- aluminium nitride (space group P6_3mc, #186), brittle cleavage along a (10-10) sheet of Ga solutes occupying Al lattice sites, wurtzite structure, 1.62 Ga per nm² or 1 per 4 primitive cells of the plane, neutral cell, cut between atomic planes 1.79 Å apart, with Al and N outermost on both sides: r²SCAN rigid separation energy in the large-separation limit 5.888 J m⁻²
- elemental rhodium (space group Fm-3m, #225), mode I cleavage on (111), cut between atomic planes 2.19 Å apart: r²SCAN rigid-body separation energy E_sep at a crack opening of 0.15 Å 0.176 J m⁻², rigid-body separation energy E_sep at a crack opening of 0.3 Å 0.585 J m⁻², rigid-body separation energy E_sep at a crack opening of 0.45 Å 1.091 J m⁻², rigid-body separation energy E_sep at a crack opening of 0.6 Å 1.605 J m⁻², rigid-body separation energy E_sep at a crack opening of 0.8 Å 2.235 J m⁻², rigid-body separation energy E_sep at a crack opening of 1.05 Å 2.886 J m⁻²
- copper (space group Fm-3m, #225), brittle cleavage along a (100) sheet of Sb solutes occupying Cu lattice sites, 3.92 Sb per nm² or 1 per 4 primitive cells of the plane, neutral cell, cut between atomic planes 1.79 Å apart: r²SCAN rigid-body separation energy E_sep at a crack opening of 0.25 Å 0.228 J m⁻², rigid-body separation energy E_sep at a crack opening of 0.45 Å 0.560 J m⁻², rigid-body separation energy E_sep at a crack opening of 0.52 Å 0.685 J m⁻², rigid-body separation energy E_sep at a crack opening of 0.65 Å 0.916 J m⁻², rigid-body separation energy E_sep at a crack opening of 0.9 Å 1.323 J m⁻², rigid-body separation energy E_sep at a crack opening of 1.4 Å 1.906 J m⁻²
- aluminium (space group Fm-3m, #225), brittle cleavage along a (111) sheet of Re solutes occupying Al lattice sites, 3.63 Re per nm² or 1 per 4 primitive cells of the plane, neutral cell, cut between atomic planes 2.30 Å apart: r²SCAN rigid-body separation energy E_sep at a crack opening of 2.2 Å 2.164 J m⁻², rigid separation energy in the large-separation limit 2.408 J m⁻²